DFT results

| compound | space group | system | method | relative energy vs. P321 ordering [meV atom⁻¹] |
|---|---|---|---|---|
| GeSiO4 | P63 | P3 order with 100% unlike pairs | SevenNet-0 (machine-learned potential) | 8.614 |